We ran DFT (PBE) on HfTa2C3 (Immm) (under -1.5% of biaxial strain in the (001) plane ({110} on the underlying cubic axes)) and found that its electronic density of states near the Fermi level (within about 0.4 eV) is 0.260 states/eV per atom. We ran DFT (PBEsol) on a neutral Si vacancy (site 3 of 4) in CGeSi14 (P-4m2) (32-atom cell) and found that its calculated occupied-unoccupied gap is 0.000 eV. When the (100) surface plane of Bi2MgO6 (P4_2/mnm, no. 136) (9.7 Å thick film) is calculated with r2SCAN0, the IP is 9.60 eV. We ran revTPSS on Si-site In (next to 4 Si) in SnSi7 (P-43m, no. 215) (site fraction 1/28) (remark: doubtful: it includes the strain energy of another functional's geometry) and found that its substitution energy is 0.99 eV. When Pd-site Au (next to 2 Pd, 2 Pt and 6 Si) in NiPd2PtSi4 (Pm, no. 6) (x_Au = 25%) is calculated with DFT (PBE), the electronic density of states near the Fermi level (within about 0.4 eV) is 0.298 states/eV per atom. We ran DFT (PBEsol) on a sheet of GeBr2 and found that its unit-cell parameter a is 3.970 Å, its average nearest-neighbour interatomic distance is 2.796 Å, its vertical height h between the lowest and highest atoms is 3.201 Å and its avg. distance from Br to its 3 NNs is 2.796 Å. When InAlScYN4 (Pmm2, no. 25) is calculated with WC, the CBM effective mass is 0.67 m₀. We ran DFT (PBE) on In substituting for Cd (site 2 of 2) in MgCd2S3 (P63mc) (1 in 12) and found that its substitution energy is 1.04 eV. We ran WC on SiGe2N4 (P21/m) and found that its calculated lowest direct bandgap is 2.767 eV. We ran LAK on Sn4S2TeSe5 (Pm) (remark: doubtful: it includes the strain energy of another functional's geometry) and found that its E_mix (ref. Sn2SSe3 and Sn2STe3, both P2/m) is 9.324 meV atom⁻¹. We ran r2SCAN+SOC on a (110)-oriented slab of ZrC (with a thickness of about 8 Å) and found that its WF is 3.48 eV. When ZnNi4Zr (F-43m, no. 216) is calculated with LAK, the electronic density of states near the Fermi level (within about 0.4 eV) is 0.645 states/eV per atom. When the (100) surface of LiAl3 (I4/mmm) (6.1 Å film) is calculated with PW91, the WF is 4.11 eV. When the (110) surface plane of AlSb (F-43m, no. 216) (4.4 Å thick film) is calculated with DFT (PBE), the electron affinity χ is 3.70 eV. In the lab, it shows an electron affinity of 3.65 eV (single crystal, (110) face, photoelectric threshold minus gap). We ran DFT (PBE) on the (11-20) surface of ZrTaN2 (P-6m2) (4.6 Å film) and found that its average nearest-neighbour interatomic distance is 2.046 Å, its slab thickness between the outermost nuclei is 3.016 Å and its shortest interatomic distance is 1.976 Å. When InAlCu2Se4 (I-4, no. 82) is calculated with DFT (r2SCAN), the shear modulus (VRH average) is 26.80 GPa, the Hill-averaged Young's modulus is 70.84 GPa, the E_mix (ref. CuInSe2 and CuAlSe2, both I-42d) is 4.021 meV atom⁻¹, the ν (Hill average) is 0.322, the polycrystalline longitudinal sound velocity is 4.399 km/s and the S-wave velocity of the polycrystalline material is 2.256 km/s. When the (100) surface plane of AlGaAs2 (Pmn2_1, no. 31) (8.0 Å thick film) is calculated with DFT (r2SCAN), the IP is 5.45 eV. When O-site N (next to 1 Sb and 1 Ta) in TaK2SbO6 (P4/mmm, no. 123) (x_N = 8.33%) is calculated with DFT (PBEsol), the total spin moment per cell is 1 μ_B and the largest local magnetic moment (spin contribution) is 0.240 μ_B. When the (100) surface of Nb4CN2 (I-4m2) (8.8 Å film) is calculated with DFT (PBEsol), the electronic density of states near the Fermi level (within about 0.2 eV) is 0.538 states/eV per atom. We ran rSCAN on a neutral H interstitial in Na3As (P6_3/mmc, no. 194) (24-atom supercell) (remark: doubtful: the moment doesn't fit the electron count, so bands are partly filled on this k-mesh) and found that its calculated widest band gap in the vicinity of the Fermi level is 0.801 eV and its calculated occupied-unoccupied gap is 0.000 eV. We ran DFT (PBEsol) on the (110) surface plane of Nowotny–Juza ZnLiN (8.6 Å thick film) and found that its average nearest-neighbour interatomic distance is 2.054 Å, its slab thickness between the outermost nuclei is 7.526 Å and its shortest interatomic distance is 1.975 Å. When a neutral O vacancy defect (site 6 of 8) in In2Mg3SiO8 (P1, no. 1) (supercell size: 28 atoms, reference: pure elements) is calculated with DFT (r2SCAN), the formation energy E_f is 5.19 eV. When Au3LiRb2 (P-3m1, no. 164) is calculated with DFT (PBE) (remark: doubtful: the cell and its end members may not have kept one structure), the E_mix (ref. RbAu and LiAu, both Pm-3m) is 25.08 meV atom⁻¹. When S-site Cl (site 3 of 3) in SnSSe (P3m1, no. 156) (site fraction 1/12) is calculated with PET-OMat-S+D3(BJ) (machine-learned potential), the substitution energy is -0.69 eV. We ran vdW-DF-cx on a neutral As-on-Al antisite defect in rock-salt AlAs (54-atom supercell) (remark: doubtful) and found that its electronic density of states near the Fermi level (within about 0.4 eV) is 0.326 states/eV per atom. When a neutral Y vacancy defect in Cu4AuY (F-43m, no. 216) (24-atom supercell) is calculated with DFT (PBE), the mean radial shift ⟨Δr⟩ of the defect's first neighbours (negative if inward) is -0.045 Å and the largest displacement magnitude among host-lattice atoms is 0.057 Å. When Cs2Ni3Se4 (Fmmm) is calculated with DFT (LDA) (remark: doubtful: it includes the strain energy of another functional's geometry), the E_form is -0.63 eV atom⁻¹. When Ag4BrClI2 (I4mm, no. 107) is calculated with DFT (LDA), the CBM effective mass is 0.18 m₀. We ran optB88-vdW on the (001) surface plane of monoclinic HfO2 (P2_1/c, no. 14) (10.3 Å thick film) and found that its surface energy is 1.94 J m⁻². When a neutral S-on-Sb antisite defect in MnSbS3 (R-3, no. 148) (30-atom supercell) is calculated with DFT (PBEsol), the total spin moment per cell is 1 μ_B and the largest local magnetic moment (spin contribution) is 2.847 μ_B. When a neutral Ti-on-Ir antisite in TiIrSi2 (P21/m) (32-atom cell) is calculated with DFT (r2SCAN), the mean radial shift ⟨Δr⟩ of the defect's first neighbours (negative if inward) is 0.089 Å and the largest displacement magnitude among host-lattice atoms is 0.322 Å. We ran hybrid DFT (HSE06) on a free-standing 2D crystal of Al4Te2SeS (remark: doubtful) and found that its IP is 5.45 eV.